Simulation summary

formula	symmetry	case	theory	remark	result
rubidium bromide	-	(001)-oriented film, approximately 10 Å thick, with K on the outermost Rb sites	PBEsol	-	calculated band gap 4.22 eV
Cs2Ni2PdSe4	#12	-	mBJ	-	calculated band gap 1.20 eV
Na8Tl2Cl3F5Br2	Pm	-	BLYP	-	hole mass (harmonic mean over directions) 0.895 m_e
BaReO3	#221	P replacing O, sublattice concentration 1/24	r²SCAN	doubtful	density of states within about 0.4 eV of the Fermi level 0.535 states/eV per atom